Formula, Symmetry, Functional, Remark, Relative energy vs. the P4/mmm polymorph [meV/atom]
Au2CoSn, "Fm-3m, #225", HSEsol, not the ground state; doubtful: it includes the strain energy of another functional's geometry, -56.75